Calculations on an interstitial N2 molecule in a-InZnO with In:Zn = 5:1 (cavity-adjacent position occupied in the 0 charge state by molecular N2, both N atoms uncoordinated by metal, εF at the CBM, chemical potential taken from N2 gas) with HISS (remark: a learned potential made the glass; not checked against measurements; without dispersion; one site in one model) yield a ΔEf (charge 0) of 1.45 eV.
Calculations on a C atom (in CH3Al; bonded to 3 H and Al) of reacted AlHMe2 (split into CH3Al (on Ir and O), H (on Ir) and CH3 (on O)) on Ir(111), with a quarter layer of O in fcc hollows (2×2) (coverage 0.98 per nm²) with PBEsol ΔSCF on r2SCAN+rVV10 geometries (remark: its lab check passed, but had no case like this; other products may be lower) yield a C 1s binding energy (referenced to the Fermi level, calibrated to one measured line) of 283.15 eV.
Calculations on freestanding 1T-PtSe2 monolayer with one C adatom with r2SCAN+rVV10+SOC (remark: the same atoms are lower as another defect; such values missed their lab check) yield an ε(0/+) − Ev of 0.14 eV, an Ec − ε(0/+) of 1.25 eV, a defect level ε(+1/0) with respect to the vacuum level of -5.61 eV, an ε(−/0) − Ev of 1.31 eV, an Ec − ε(−/0) of 0.08 eV and a defect level ε(0/-1) with respect to the vacuum level of -4.44 eV.
Calculations on Si on N's site in beta-Si3N4 (P63/m) (on the N site with 3 Si neighbours at a mean 1.73 Å, net spin 1 μB at charge +2 and 0 μB at charge +1) with r²SCAN (remark: one charge would lose its carrier to a band; such energies were too low in their lab check) yield a vertical emission energy for radiative electron capture at charge state +2 of 4.47 eV and a vertical optical ionization energy, hole to the valence band, initial charge state +2 of 0.51 eV.
With r²SCAN, we obtain for an unsupported (111) film with a thickness of 2.99 nm, made of Al (Fm-3m) (number of atomic layers N = 13) a geometry-optimised interlayer separation (layers 1 and 2 from the top) of 2.318 Å, a geometry-optimised interlayer separation (layers 2 and 3 from the top) of 2.296 Å and a geometry-optimised interlayer separation (layers 3 and 4 from the top) of 2.309 Å.
Calculations on the Σ83(119)[1-10] symmetric tilt grain boundary in fcc gold with r²SCAN (remark: not checked against measurements; a lower structure may exist; the work of separation may be too high; may not be converged; may depend on the cell's size) yield an interfacial work of separation of 1.75 J/m2.
With ωB97M-V//ωB97X-D3(BJ), we obtain for I⁻ production by DEA to gas-phase RuI2(CO)3 with RuI(CO)3 as the neutral fragment (remark: not checked against measurements) a thermochemical threshold at 0 K of -1.07 eV.
With B2GP-PLYP-D3(BJ)//ωB97X-D3(BJ), we obtain for the gas-phase dissociative electron attachment e⁻ + ZrCpF → ZrF + Cp⁻ (remark: not checked against measurements; a ground state's spin is unsure; spin-contaminated) a thermochemical threshold at 0 K of 2.99 eV.